## single ruthenium adatom on ruthenium (0001) with titanium on a quarter of the top-layer lattice sites
RPBE results
remark: not checked against measurements; the added element's arrangement is assumed
hopping diffusion barrier in the easiest direction: 0.645 eV

## clean a-HfO2 surface, reaction [C2H6N]* + MoO2Cl2 → Cl* + [C2H6N]MoO2Cl at a full inhibitor layer of (dimethylamino)trimethylsilane (bound by SiMe3(NMe2) → SiC3H9* + C2H6N*; 0.8 per nm²), A = 1.19 nm² per cell
HSE06-D3(BJ)//r²SCAN+rVV10 results
remark: not checked against measurements; from a constrained structure, not a true saddle; one patch of a glass that a learned potential made
transition-state energy (relative to the separated reactants): -0.47 eV
activation barrier (from the adsorbed state): 1.31 eV

## InGaZnO4 with an amorphous structure, O atom (bonded to 2 In, 1 Ga and 1 Zn; to 2 In and 1 Zn without the defect; 3.97 Å from the defect) at interstitial H (charge -1; as H on metal; nearest metals Zn at 1.6 Å, In at 2.0 Å, Zn at 2.5 Å, Zn at 2.5 Å and Ga at 3.0 Å)
r2SCAN results
remark: not checked against measurements; a learned potential made the glass; usually not the lowest form at this charge; without the cell's charged background, about 0.2 eV higher per unit of positive charge; with the core hole its sign may differ
initial-state O 1s binding-energy shift (relative to its element's mean in the defect-free film): -0.43 eV
initial-state O 1s binding-energy shift (relative to the same atom without the defect): 0.20 eV

## Co substituting for Si at the Σ3 (112)[1-10] symmetric tilt grain boundary in fluorite CoSi2, segregant areal density 0.96 nm^-2
r²SCAN + Landauer transport results
remark: this method missed its lab check on pure metals' clean boundaries; what a magnetic solute adds depends strongly on the functional; the functionals differ on the solute's moment; may not be converged
specific resistance added to the clean boundary's: 0.070 fΩ m²
specific resistance: 1.78 fΩ m²
mean electron reflection probability: 59.1 %
Landauer conductance per area: 0.3320 ×10¹⁵ S/m²

## TiN(111)/o-Hf0.5Zr0.5O2/TiN(111) capacitor with 5.6 excess O atoms/nm², O atom (bonded to 2 Zr at 2.10 to 2.43 Å and 2 Hf at 2.13 to 2.33 Å; 4.0 Å into the orthorhombic Hf0.5Zr0.5O2 from the electrode's outer plane that the polarization points away from) in a stack
PBEsol ΔSCF on r²SCAN geometries results
remark: atoms' shifts narrowly missed their lab check; one small model of the interface; the oxide has a head-to-head domain wall; the shift's zero is unsure by a few tenths of an eV
core-level O 1s binding-energy shift (relative to the mean line 3 to 5.5 Å from the metal in the orthorhombic Hf0.5Zr0.5O2): -0.20 eV
initial-state part of the O 1s shift (relative to the mean line 3 to 5.5 Å from the metal in the orthorhombic Hf0.5Zr0.5O2): -0.14 eV
final-state (screening) part of the O 1s shift (relative to the mean line 3 to 5.5 Å from the metal in the orthorhombic Hf0.5Zr0.5O2): -0.06 eV

## methylated amorphous SiO2 (a model of SiOCH), with 2.8 Si-CH3 and 1.4 OH per nm², reaction O-H* + Si2Cl6 → O-Si(SiCl3)Cl2* + HCl, 1.45 nm² cell
r²SCAN+rVV10 results
remark: one patch of a glass that a learned potential made; the slab may have a lower form
length of the new Si-O bond in the product: 1.61 Å

## decomposition of adsorbed CH3C to adsorbed CH3 and adsorbed atomic carbon on Hf/N-terminated HfN(100)
harmonic transition-state theory on RPBE//rev-vdW-DF2 results
remark: the program warned about an electronic state
log10 of the forward rate constant in s⁻¹ (200 °C): -0.8
log10 of the forward rate constant in s⁻¹ (300 °C): 1.7
log10 of the forward rate constant in s⁻¹ (400 °C): 3.5
log10 of the backward rate constant in s⁻¹ (300 °C, per site at unit coverages): -3.3

## amorphous phase of In-Ga-Zn-O with 4:2:3 cation stoichiometry, Zn atom (with a share of the trapped electrons; neighbours O at 1.91, 1.91 and 2.11 Å; nearest metal In at 2.70 Å; 3.77 Å from the defect) at interstitial H (charge -1; as a hydroxyl; nearest metals In at 2.4 Å, In at 2.5 Å, Ga at 2.9 Å, Ga at 2.9 Å and In at 3.1 Å)
HSE06 on r²SCAN geometries results
remark: such values missed their lab check; a learned potential made the glass; it may ionize in a larger cell; metals trap two of the electrons, and in HSE06 such forms are almost never as stable as charge +1; includes a lasting rearrangement of the glass
quadrupole coupling C_Q of ⁶⁷Zn: -29.8 MHz
field-gradient asymmetry η: 0.14